Computed values

Compound, Space group, Case, Method, Remark, Result
gas-phase electron-impact dissociative ionization e + SiHI2 → SiHI⁺ + I + 2e, -, -, CCSD(T)//ωB97X-D3(BJ), not checked against measurements, reaction threshold energy from thermochemistry at 0 K 10.58 eV
"N-doped amorphous In-Ga-O (one N_O, In:Ga = 1:1)", -, "O site with d(O–Ga) = 1.83 Å and d(O–In) = 2.09, 2.10 Å in the defect-free cell, εF at CBM, μ = ½E(N2) and ½E(O2)", r2SCAN meta-GGA, "a learned potential made the glass; not checked against measurements, and a related check on crystals missed; one site in one model; includes a lasting rearrangement of the glass; the holes would rather be in the valence band", formation energy at charge +1 6.21 eV
Mn on Mo's site in free-standing monolayer 2H-MoTe2, -, -, HSE06 hybrid DFT, -, equilibrium charge state at midgap 0.00 e; upper limit of the stable charge-state range 1 e; lowest thermodynamically stable charge state -1 e
"SiI2OC(CH3)(CHC(CH3)(O))(a) fragmentation to acac(a) + SiI2(a) on (011)-oriented, Si-terminated RhSi (MnP type, axes chosen so that b < a < c)", -, acac: acetylacetonate, r2SCAN+rVV10//rev-vdW-DF2, the same calculation in rev-vdW-DF2 missed its lab check, activation barrier relative to the adsorbed reactant 1.55 eV
otherwise H-terminated 4H-SiC(000-1), -, "reaction SiH2(g) + CH3* → CH2(SiH3)* (insertion in a surface bond) at a surface C atom, C-H at a neighbouring site, 0.98 nm² periodic surface cell", HSE06-D3(BJ)//r2SCAN+rVV10, not checked against measurements, "surface reaction barrier from the adsorbed reactant, E_act 0.88 eV; activation energy for the back reaction 2.76 eV"
delta-Pd2Al3, P-3m1, -, r2SCAN meta-GGA, not checked against measurements, "SF,open/SF,total 74 %; closed hole pocket share of the Fermi surface area 18 %; contribution of closed electron sheets to the total Fermi surface area 8 %"
a-InGaZnO (In:Ga:Zn = 5:1:6), -, "O atom (bonded to 4 Zn; 2.38 Å from the defect) at interstitial H (charge +1; as a hydroxyl; nearest metals Zn at 2.6 Å, Zn at 2.6 Å, In at 2.6 Å, Zn at 2.8 Å and Zn at 2.8 Å)", r2SCAN meta-GGA, such values missed their lab check; a learned potential made the glass; includes a lasting rearrangement of the glass, ¹⁷O QCC (C_Q) 2.63 MHz; ηQ 0.78
SiH4 on the Si-terminated (111) surface of C54-phase TiSi2, -, -, detailed balance with unit sticking on optB88-vdW//rev-vdW-DF2, "the same calculation in rev-vdW-DF2 missed its lab check on binding energies; a pose with a barely broken bond is lower; some starts fell apart, so it may be short-lived", log10 of the thermal desorption rate constant k_des in s⁻¹ at 200 °C 11.2; log10 of the thermal desorption rate constant k_des in s⁻¹ at 300 °C 11.5; log10 of the thermal desorption rate constant k_des in s⁻¹ at 400 °C 11.6
molybdenum phosphide, "P-6m2, #187", "freestanding 3.02-nm-thick (0001)-oriented thin film, 19-atomic-layer slab, Mo termination on both surfaces, 300 K, current ∥ [11-20]", r2SCAN meta-GGA, not checked against measurements, ballistic conductance per unit width 22.3 G₀/nm; Sharvin conductance per unit area 0.571 ×10¹⁵ S/m²; bulk-normalized ballistic conductance per area 0.953; conductivity relative to bulk at the same constant relaxation time 0.687
free-standing (100) slab of polar orthorhombic (Pca21) HfO2 with 2 cation layers, -, "bulk polarization along c, pristine surfaces", r2SCAN+rVV10, "not checked against measurements; the film left that phase as it relaxed, and what it became depends on the search", average bond length d_avg in cation layer 1 from the surface (mean of both sides of the slab) 2.014 Å
α-quartz silica, "P3221, #154", "B-on-Si substitution, total magnetization (μB): 1 for q = 0, 0 for q = -1", HSE06 hybrid DFT, -, ε(0/1-) − Ev 1.90 eV; Ec − ε(0/1-) 5.92 eV
dissociation of SiH3N(C(CH3)(NCH3))(CH3)* into SiH2N(C(CH3)(NCH3))(CH3)* and H* on Ru(10-15), -, -, rev-vdW-DF2, it probably has a faster way to split, "r(Si···H) of the scissile bond in the transition structure 2.26 Å; ν‡ (magnitude of the imaginary frequency, fixed slab) 311 cm^-1; transition-state net Bader charge of the adsorbate -0.40 e"
reaction Si3H8* + I* → SiH3SiH2SiH2* + HI* on Si-terminated TaSi2(10-12), -, -, harmonic transition-state theory on RPBE//rev-vdW-DF2, "the surface itself rearranges; only an estimate, as no saddle converged", "log10(kf/s⁻¹) at 200 °C, per site at unit coverages 1.0; log10(kf/s⁻¹) at 300 °C, per site at unit coverages 2.9; log10(kf/s⁻¹) at 400 °C, per site at unit coverages 4.3"
nickel disilicide, "Fm-3m, #225", off-center substitutional H at the Ni site, LAK + defect scattering theory, not checked against measurements; the real crystal may never be dilute in its defects, specific residual resistivity (dilute limit) 22.8 μΩ cm per at.%
clean TiN(100), -, "(1-ethyl-1,4-cyclohexadiene)(ethylbenzene)ruthenium adsorbed on a full inhibitor layer of ethanol (bound by EtOH → C2H5O* + ½ H2; 6.7 per nm²), slab cell with a surface area of 1.78 nm²", rev-vdW-DF2//r2SCAN+rVV10, not checked against measurements; its electronic state is in doubt, "energy of molecular adsorption, with negative values meaning bound -0.53 eV"
Te + Hg system (two neutral atoms in free space), -, "lowest-energy state found, classical scattering from the repulsive branch, Hg incident on Te at rest, as a function of laboratory energy", scalar-relativistic r2SCAN, not checked against measurements, elastic stopping cross section at 257 eV 716 eV Å²; elastic stopping cross section at 772 eV 1430 eV Å²; elastic stopping cross section at 2572 eV 2800 eV Å²; elastic stopping cross section at 7716 eV 4690 eV Å²
gaseous SnH2(PH3), -, name: dihydrido(phosphine)tin, ωB97X-D3(BJ), -, r(Sn-H) (center to ligand) 1.768 Å; R_Sn–P 2.653 Å; bond angle ∠(H–Sn–H) 92 °; angle H-Sn-P 81 °
amorphous InGaZnO4 with 6.9 OH groups/nm², -, "Cl atom (bonded to B, and to Zn of the surface) of intact adsorbed BCl3, adsorption density 0.86 nm⁻²", PBEsol ΔSCF on r2SCAN+rVV10 geometries, "not checked against measurements; one small patch, and a learned potential made the glass; the surface is metastable, as it has a lower form; a bond of the surface opens", ΔEB(Cl 2p3/2) relative to B-bonded Cl in BCl3 gas -2.92 eV
clean α-Al2O3(0001), -, "W atom (bonded to 4 N, and to 2 O of the surface) of intact adsorbed W(NtBu)2(NMe2)2, adsorption density 0.73 nm⁻²", HSE06 ΔSCF on r2SCAN+rVV10 geometries, "not checked against measurements; less sure, as electrons probably drifted into a level that the hole pulls down; less sure for a transition metal in a compound", core-level W 4f7/2 binding-energy shift (relative to W bonded to 4 N in gaseous W(NtBu)2(NMe2)2) 1.76 eV
Al(CH2CHCH2)Cl2(a) → Al(CH2CHCH2)Cl(a) + Cl(a) on IrAl(110)-Al/Ir, -, -, harmonic transition-state theory on r2SCAN+rVV10//rev-vdW-DF2, the same calculation in rev-vdW-DF2 missed its lab check on barriers, "200 °C forward rate constant, log10(k/s⁻¹) 9.9; 300 °C forward rate constant, log10(k/s⁻¹) 10.4; 400 °C forward rate constant, log10(k/s⁻¹) 10.8; log10 of the reverse rate coefficient in s⁻¹ per surface site at 300 °C, for unit coverages of the reacting species 10.3; common logarithm of the reaction probability per molecule striking the surface from the gas at 300 °C 0.0"
Ta2O5 glass, -, "reaction Ta-O + NH3 → Ta-NH2 + H-O of one molecule with one Ta-O bond, at a typical 2.13 Å bond making Ta–O–Ta angles of 98° and 147°, target Ta bonded to 6 O, leaving O to 3 Ta", r2SCAN on r2SCAN+rVV10 geometries, not checked against measurements; a learned potential made the glass; the search is unsure in glasses with a metal, reactant complex energy with respect to the isolated molecule and the empty glass 0.44 eV
gaseous SnS⁻, -, "doublet, anion of: tin monosulfide", ωB97X-D3(BJ), -, charge on the Sn atom from Hirshfeld population analysis (HPA) -0.34 e; charge on the S atom from Hirshfeld population analysis (HPA) -0.66 e; integrated spin density on the Sn atom (Hirshfeld partitioning) 0.84; integrated spin density on the S atom (Hirshfeld partitioning) 0.16
wurtzite GaN, P63mc, "Ga on N's site, charge +2, spin 1, about C3v symmetry, nucleus: Ga with 4 N at 1.92 to 1.95 Å, 5.01 Å from the atom with the most spin, mean of 6 alike", r2SCAN on HSE06 geometries, the isotropic part lacks core polarization; in a test radical the isotropic part was over 25% off the all-electron value, "Fermi contact term for ⁶⁹Ga 15.8 MHz; b(⁶⁹Ga) (axial hf term, A∥ = a + 2b) 2.02 MHz"
gaseous Mo(NtBu)Br2, -, name: dibromo(tert-butylimido)molybdenum, ωB97M-V without VV10//ωB97X-D3(BJ), -, μ 4.33 D